Calculated properties

1. indium replacing silicon at site 2 (surrounded by 3 Co and 4 Si) in atomic plane 1 of sample 1 of an amorphous Co₀.₅₀Si₀.₅₀ contact on silicon: a tunnelling model on HSE06+SOC base-10 logarithm of the contact resistivity in Ω·cm² -9.02
2. O adlayer formed by exposing a monolayer of Mo on W(110) to 10 langmuir of O₂ at 300 K: BEEF-vdW (VASP) adsorption energy of the last-adsorbed oxygen atoms -3.11 eV, mean Ead of atomic oxygen -3.73 eV
3. oxygen on Fe_ML/Cu(111): BEEF-vdW (VASP, free layers: 2, k points: 12, layers: 4) adsorption energy of atomic oxygen at 1/4 monolayer coverage -3.10 eV, perpendicular O vibrational frequency at 1/4 ML 468 cm⁻¹
4. O on Rh(111) exposed to 300 L O₂ at 600 K: kinetic Monte Carlo on r²SCAN (VASP) θO 0.53 ML